Scandium substituting for hafnium neighboring zirconium substituting for hafnium in monoclinic HfO2 (space group P21/c, No. 14) (+1 charge state, S = 1, near-C1 symmetry) was studied in r2SCAN on HSE06 geometries, where its net unpaired spin on all hafnium atoms combined equals -0.06 electrons, its net unpaired spin on all oxygen atoms combined equals 2.08 electrons, its net unpaired spin on all scandium atoms combined equals -0.02 electrons and its net unpaired spin on all zirconium atoms combined equals 0.00 electrons.